Simulation summary

compound  case  method  remark  shift of the electron Schottky barrier at the upper interface relative to the unmodified interface [eV]
capacitor at V = 0 (film: wurtzite Al₀.₆₇Sc₀.₃₃N (0001), both electrodes: TiN (111) with Ti termination)  N = 8 cation planes, zigzag-chain ordered alloy, rock-salt TiN electrodes strained to the film, abrupt, single domain, Pt monolayer in place of the first-plane electrode metal at the top interface, polarization pointing toward the bottom interface  PBEsol on r2SCAN+rVV10 geometries  not checked against measurements; the electrode is strained by up to 5.6%; an electrode reconstructed  0.85